Calculations on ZnAg2SiSSe3 [Cm] (-1.2% biaxial strain in the (001) plane) with B3LYP yield a computed Eg^dir of 2.317 eV.